Simulation summary

r²SCAN+D3(BJ)-ATM gives RbK2NaBr4 in P2/m (+3% biaxial strain in the (001) plane) (remark: without LO-TO splitting) a highest zone-center phonon frequency of 148 cm⁻¹.

HSE06 predicts that Ir2PtNi in I-4m2 (+1.5% biaxial strain in the (001) plane) (remark: without LO-TO splitting) has a highest zone-center phonon frequency of 233 cm⁻¹.

GFN1-xTB (tight binding) predicts that InAl3As4 in #25 (remark: without LO-TO splitting) has a highest zone-center phonon frequency of 376 cm⁻¹.

r²SCAN gives Hg2ZnSeTe2 in #44 (-3.6% uniaxial strain along [100]) (remark: without LO-TO splitting) a highest zone-center phonon frequency of 184 cm⁻¹.

PET-OMAD-S (machine-learned potential) gives Pd3In in Pmm2 (remark: without LO-TO splitting) a highest zone-center phonon frequency of 209 cm⁻¹.

HSE06 gives Mo6N in #162 (remark: without LO-TO splitting) a highest zone-center phonon frequency of 598 cm⁻¹.

PET-OMat-S (machine-learned potential) predicts that KGeBi in #160 (remark: without LO-TO splitting) has a highest zone-center phonon frequency of 185 cm⁻¹.

r²SCAN predicts that Nb2CuCS2 in #156 (-1% biaxial strain in the (11-20) plane) (remark: without LO-TO splitting) has a highest zone-center phonon frequency of 629 cm⁻¹.